First-principles data

| crystal | symmetry | case | method | result | experimental value |
|---|---|---|---|---|---|
| Ba2O6TiZr | P4/mmm | uniaxial strain ∥ [110]: -0.75% | rigid-ion Morse (force field) | volume 13.8 Å³ per atom | - |
| MoS2Te2W | Cm | -0.75% (100) biaxial strain | HSE06@PBE | calculated band gap 1.40 eV | - |
| CaMoO6Sr2 | Fm-3m | - | DFT (PBE) | electron effective mass 0.88 electron masses | - |
| BaCa2S3 | P-3m1 | - | AM05 | electron effective mass 0.41 electron masses | - |
| TiSi2O6 | C2 | -0.75% biaxial strain in the (001) plane | RPBE | volume 14.8 Å³ per atom | - |
| S2Zr | P-3m1 | - | PBE+D3(BJ) | static dielectric constant 36.7 | static permittivity = 34.5 (CdI2 type, in the basal plane, 298 K, from oscillator fit to reflectance, infrared reflectance) |
| ScGaN2 | P-3m1 | - | MACE-MPA-0 (machine-learned potential) | volume 10.6 Å³ per atom | - |
| tetragonal rutile O2Sn | - | (110) biaxial strain, ε∥ = +2.4%, ε⊥ = 0 | SevenNet-l3i5 (machine-learned potential) | energy relative to the unstrained cell 20.23 meV/atom; mean in-plane stress, positive in tension 10.10 GPa | - |